Simulation summary

rhombohedral CdAlSbSe [R3m, #160], (0001)-plane biaxial strain: -2.4%; LDA; E_strained − E_unstrained 11.19 meV per atom; average in-plane stress (tensile positive) -2.760 GPa
TaNbW2Mo8 [P-1], +2.4% biaxial strain in the (100) plane, other dimensions held; MACE-MPA-0 (machine-learned potential); E_strained − E_unstrained 37.22 meV per atom; average in-plane stress (tensile positive) 14.28 GPa
D022 VAl3 [I4/mmm, #139], applied [100]–[001] shear of +2.25%; PET-OMat-S (machine-learned potential); E_strained − E_unstrained 2.203 meV per atom; stress in shear 2.136 GPa
monoclinic Co2SbAsS2 [P2_1, #4], +1% [001] uniaxial strain; PBEsol; E_strained − E_unstrained 1.396 meV per atom; uniaxial stress σ (positive in tension) 2.961 GPa
cubic Be5Pt [F-43m, #216], (001)-plane biaxial strain: -3.6%; r²SCAN; E_strained − E_unstrained 35.83 meV per atom; average in-plane stress (tensile positive) -19.27 GPa
rhombohedral Bi2Te3 [R-3m, #166], -3.6% [1-100] uniaxial strain; PET-OMat-S+D3(BJ) (machine-learned potential); E_strained − E_unstrained 4.733 meV per atom; uniaxial stress σ (positive in tension) -1.210 GPa
rhombohedral CdInAsS [R3m, #160], -1.5% [0001] uniaxial strain; r²SCAN; E_strained − E_unstrained 1.653 meV per atom; uniaxial stress σ (positive in tension) -1.234 GPa
tetragonal K3InBr4 [I4/mmm, #139], (001)-plane biaxial strain: +3.6%; r²SCAN+SOC; E_strained − E_unstrained 10.72 meV per atom; average in-plane stress (tensile positive) 1.186 GPa
AlBAs2 [R3m], +2% biaxial strain in the (0001) plane, other dimensions held; LDA; E_strained − E_unstrained 9.034 meV per atom; average in-plane stress (tensile positive) 3.938 GPa
tetragonal CaSn2S3 [I4/mmm, #139], uniaxial strain ∥ [100]: +1.5%, transverse dimensions constant; PBEsol; E_strained − E_unstrained 1.716 meV per atom; uniaxial stress σ (positive in tension) 1.545 GPa
zinc-blende GaSb [F-43m, #216], (111)-plane biaxial strain: -1.2%; LDA; E_strained − E_unstrained 3.154 meV per atom; average in-plane stress (tensile positive) -1.556 GPa
In3AlPAs3 [R3m], +1.5% uniaxial strain along [1-100]; MACE-MPA-0 (machine-learned potential); E_strained − E_unstrained 1.274 meV per atom; uniaxial stress σ (positive in tension) 1.010 GPa